DFT results

crystal; space group; case; functional; remark; result
Mo5Se8Te2; -; freestanding sheet; DFT-PBEsol; -; "calculated width of the largest electronic gap close to E_F 1.484 eV; calculated highest occupied to lowest unoccupied eigenvalue gap 1.484 eV"
Mg6NiO8; Fm-3m; -; DFT-HSE06; -; calculated VBM–CBM gap 3.31 eV
Rb4KH5; R-3m; neutral H vacancy (site 2 of 3), 40-atom cell, from the pure elements; DFT-r2SCAN; -; formation energy 1.01 eV
(110)-oriented Ca2Pd3 surface; #64; film thickness 4.7 Å; DFT-r2SCAN; -; surface energy γ 1.18 J/m2
Cd4HgS4Se; P1; As substituting for S (site 4 of 4), 1 in 16; DFT-HSE06; doubtful: it includes the strain energy of another functional's geometry; substitution energy E_sub 2.29 eV
AuBiTe; -; film with its surfaces parallel to the (001) planes, ca. 10 Å thick, in the ordered crystal's own setting, outermost Bi sites occupied by As; DFT (LDA); -; N(E) within ~0.2 eV of E_F 0.447 states/eV per atom
Cd2MgO7Zn4; #8; -; DFT-HSE06; -; "calculated width of the largest electronic gap close to E_F 2.255 eV; calculated highest occupied to lowest unoccupied eigenvalue gap 2.255 eV"
HfNiSi; R-3m; -; DFT-r2SCAN; doubtful: the gap is so narrow that the bands may be inverted; orientationally averaged effective hole mass (harmonic average) 0.987 mₑ
calcium silicon nitride; #122; Va_Si^{0}, supercell of 64 atoms; DFT-r2SCAN; -; "mean outward NN displacement Δr around the defect 0.255 Å; maximum host-atom displacement Δr_max 0.320 Å"
YCoBN; P4/nmm; neutral Y interstitial, 32-atom cell, from the pure elements; PET-OMat-S (machine-learned potential); -; formation energy 8.35 eV
Ag6Al; #139; -; r2SCAN+SOC; doubtful: it includes the strain energy of another functional's geometry; ΔH_f -0.02 eV atom⁻¹
As2LaRhRu; #119; Ru_i^{0}, supercell of 25 atoms; DFT-r2SCAN; -; N(E) within ~0.4 eV of E_F 0.507 states/eV per atom